{"compound": "structurally amorphous PdSi", "system": "liquid-quenched", "method": "DFT (PBEsol)", "remark": "a learned potential made the glass", "d_min(Pd–Pd) [Å]": 2.66, "closest Pd···Si contact [Å]": 2.32, "d_min(Si–Si) [Å]": 2.30}